compound, space group, system, theory, calculated band gap [eV], measured
CsZn4BiAs2, P4/mmm, -1% uniaxial strain along [001], r2SCAN meta-GGA, 0.0, -
CdHg3ZnS5, R3m, at 0.5 GPa, r2SCAN meta-GGA, 0.3, -
ZnIn4P4S, R3m, -, r2SCAN+rVV10, 1.0, -
H1 S1 Y1, "P6_3/mmc, no. 194", -, HSE06 hybrid DFT, 2.9, -
Ba1 Sr1 Te2, "R3m, no. 160", -, DD-RSH-CAM, 2.9, -
Mg4BiSbAs2O12, Amm2, -, HSE06 hybrid DFT, 4.5, -
MoCo5, P-62m, -, HSE06 hybrid DFT, 0.0, -
Ca2 O6 Ti1 Zr1, "C2/m, no. 12", on the lattice of Sr2ZrTiO6, HSE06 hybrid DFT, 4.2, -
Os1 V2, "P-3m1, no. 164", -, SCAN, 0.0, -
SrAu2Ga, R-3m, -, HISS, 0.0, -
Al1 Ba1 Ga3, "I4mm, no. 107", -, r2SCAN meta-GGA, 0.0, -
K1 O2 Tl1, "R3m, no. 160", -, SOGGA, 1.0, -
Al1 Ge1 Sr1 Zn2, "I4mm, no. 107", -, HISS, 0.0, -
GaAl4Sb3As2, R3m, -, evGW0@r2SCAN, 1.0, -
Pd1 Ta1, "P4/nmm, no. 129", -, HISS, 0.0, -
BeCd2Te3, P3m1, +2.4% biaxial strain in the (0001) plane, DD-r2SCANH+SOC, 2.0, -
Mo1 Pt1 Ru1 W1, "Ama2, no. 40", on the lattice of NbMoRuPt, HSE06 hybrid DFT, 0.0, -
pyrite-type GeN2, "Pa-3, no. 205", -, evGW@r2SCAN, 4.1, -
C3 Ga1 N1 Sn3, "Pm, no. 6", -, DFT (PBEsol), 0.5, -
Lu2 Mg1 O4, "Cmce, no. 64", -, HLE17, 5.4, -
As4 Ga4 In1 P1, "Imm2, no. 44", -, HSE06 hybrid DFT, 1.3, -
Se8 Sn3 Te1, "R-3m, no. 166", +2.25% shear strain between [11-20] and [0001], rVV10, 0.0, -
SrCa3O4, Pm-3m, "+3% biaxial strain in the (001) plane, other dimensions held", HSE06 hybrid DFT, 4.9, -
cubic In5AgS8, -, -, HSE06 hybrid DFT, 1.0, In5AgS8 (Fd-3m): band gap = 1.8 eV (300 K)